Calculations on CoSi2 [Fm-3m] (fluorite-type structure, in tension along [210], other stresses relaxed) with r2SCAN meta-GGA yield a ρv² of the slowest elastic wave at 7.5% elongation of 37.9 GPa and a ρv² of the slowest elastic wave at 10% elongation of 28.2 GPa. With r2SCAN meta-GGA, we obtain for TaN [P-6m2] (WC-type structure, in shear on (0001) along [2-1-10], other stresses relaxed) a minimum eigenvalue of the acoustic tensor at 14% shear strain of 95.6 GPa. With r2SCAN meta-GGA, we obtain for CeO2 [Fm-3m] (fluorite structure, (001)[110] shear, other stress components relaxed) a minimum eigenvalue of the acoustic tensor at 17.5% shear strain of 34.9 GPa and a minimum eigenvalue of the acoustic tensor at 21% shear strain of 26.6 GPa. Calculations on TiN [Fm-3m] (under [211] uniaxial tensile stress) with r2SCAN meta-GGA yield a ρv² of the slowest elastic wave at 12.5% elongation of 51.0 GPa.